crystal	space group	method	calculated band gap [eV]
CuTl$_2$F$_6$	No. 119	DFT-HSE06	3.76
Mn$_3$Te$_2$Cl$_4$	No. 58	HSE06+D3	1.78
Fe$_4$BiBa$_2$KO$_{10}$	No. 186	DFT-HSE06	3.73
Bi$_4$Pd$_3$Rh$_2$	No. 139	r2SCAN+rVV10	0.00
Ta$_4$CoK$_3$Si$_2$O$_{17}$	No. 12	DFT-HSE06	3.62
Co$_2$Li$_2$Na$_4$O$_5$	No. 136	r2SCAN+U	2.39
Li$_{15}$Mn$_4$O$_{13}$P$_7$	No. 111	DFT-HSE06	2.00
calcium zirconium selenide (CaZrSe$_3$)	No. 12	DFT-r2SCAN	0.90